In3P2As (space group Cc) (+1% uniaxial strain along [001]) was studied in DFT-PBEsol, where its energy relative to the unstrained structure equals 0.617 meV atom⁻¹ and its tension-positive uniaxial stress equals 0.824 GPa.

Within DFT-PBEsol, Hf$_{2}$ZrSnO$_{8}$ (space group #1) (+1.6% [001] uniaxial strain) is found to have an energy relative to the unstrained structure of 1.975 meV atom⁻¹ and a tension-positive uniaxial stress of 3.616 GPa.

Within EAM (force field), hexagonal Mg$_{2}$Ni (space group #180) (biaxially strained by +2.4% in the (11-20) plane) (remark: doubtful: it relaxed to a cell whose proportions differ from the given one's by over 8%) is found to have an energy relative to the unstrained structure of 4.712 meV atom⁻¹ and an average in-plane normal stress (+ tensile, − compressive) of 1.556 GPa.

Within PET-OMAD-S (machine-learned potential), Ge$_{2}$HfN$_{4}$ (space group #6) ((010) in-plane biaxial strain of +4.5%, no out-of-plane cell relaxation) is found to have an energy relative to the unstrained structure of 57.76 meV atom⁻¹ and an average in-plane normal stress (+ tensile, − compressive) of 13.99 GPa.

InGa$_{7}$P$_{5}$As$_{3}$ (space group #8) (+2% strain along [010], no Poisson relaxation) was studied in GFN1-xTB (tight binding), where its energy relative to the unstrained structure equals 3.240 meV atom⁻¹ and its tension-positive uniaxial stress equals 2.207 GPa.

Al$_{5}$NP$_{4}$ (space group #44) (-0.8% [010] uniaxial strain) was studied in GFN1-xTB (tight binding), where its energy relative to the unstrained structure equals 0.422 meV atom⁻¹ and its tension-positive uniaxial stress equals -0.859 GPa.

Zr$_{4}$Al$_{3}$C$_{6}$ (space group #194) (+2% [11-20] uniaxial strain) was studied in PET-OMat-S (machine-learned potential), where its energy relative to the unstrained structure equals 5.254 meV atom⁻¹ and its tension-positive uniaxial stress equals 6.712 GPa.

zinc metasilicate (space group #12) (+3% [010] uniaxial strain) was studied in MACE-MPA-0 (machine-learned potential), where its energy relative to the unstrained structure equals 6.870 meV atom⁻¹ and its tension-positive uniaxial stress equals 7.128 GPa.

Within SevenNet-0 (machine-learned potential), IrCo3GeSi3 (space group R3) (+2% uniaxial strain along [11-20]) is found to have an energy relative to the unstrained structure of 2.140 meV atom⁻¹ and a tension-positive uniaxial stress of 2.756 GPa.

Within CHGNet 0.3.0+D3(BJ) (machine-learned potential), WMoS$_{2}$Se$_{2}$ (space group #156) (biaxially strained by +2% in the (0001) plane) is found to have an energy relative to the unstrained structure of 9.300 meV atom⁻¹ and an average in-plane normal stress (+ tensile, − compressive) of 3.971 GPa.

Within rigid-ion Morse (force field), MgZn$_{3}$O$_{4}$ (space group #156) (biaxially strained by +0.5% in the (11-20) plane) is found to have an energy relative to the unstrained structure of 0.269 meV atom⁻¹ and an average in-plane normal stress (+ tensile, − compressive) of 0.750 GPa.

PbSiGe$_{2}$ (space group #156) (-1.6% [1-100] uniaxial strain) was studied in MACE-MPA-0 (machine-learned potential), where its energy relative to the unstrained structure equals 1.237 meV atom⁻¹ and its tension-positive uniaxial stress equals -0.931 GPa.